Within r²SCAN+rVV10, a bilayer of MoSSe (Se-Mo-S from the bottom) on MoSSe (S-Mo-Se from the bottom) with its upper layer shifted 5/12 of the cell's long diagonal from AbA AbA stacking (under a vertical pressure of 8 GPa, sites lettered from the bottom, anions in capitals, AbA BcB is at 1/3) (remark: not checked against measurements) is found to have an enthalpy relative to AbA BcB stacking of 31.26 meV per unit cell, a vdW gap d_vdW (atomic plane to atomic plane) of 2.808 Å and an electrostatic potential step Δφ across the slab (vacuum above minus below) of -71.0 mV. AbA AbA-stacked WSSe bilayer with the lower layer ordered Se-W-S and the upper layer S-W-Se, from the bottom (compressed along the stacking direction at 1 GPa, stacking written bottom first, anions in caps) was studied in r²SCAN+rVV10 (remark: not checked against measurements), where its enthalpy relative to AbA BcB stacking equals 105.52 meV per unit cell and its vdW gap d_vdW (atomic plane to atomic plane) equals 3.562 Å.